We ran DFT (LDA) on PtPdSi2 (Pmn21) (-3% uniaxial strain along [100], other dimensions held) (remark: doubtful) and found that its strain energy per atom is 10.66 meV per atom.
When the cadmium indium aluminum oxide CdInAlO4 (Imma) (+1.5% biaxial strain in the (001) plane) is calculated with MACE-MPA-0 (machine-learned potential), the strain energy per atom is 2.392 meV per atom and the mean in-plane stress (negative in compression) is 2.017 GPa.
We ran rigid-ion Morse (force field) on MgSiO3 ilmenite (+3% biaxial strain in the (0001) plane, other dimensions held) and found that its strain energy per atom is 23.05 meV per atom and its mean in-plane stress (negative in compression) is 11.78 GPa.
When TiGeO4 (P21/c) (-1.5% uniaxial strain along [100]) is calculated with PET-MAD-S 1.6+D3(BJ) (machine-learned potential), the strain energy per atom is 1.760 meV per atom and the σ (uniaxial, tension positive) is -3.730 GPa.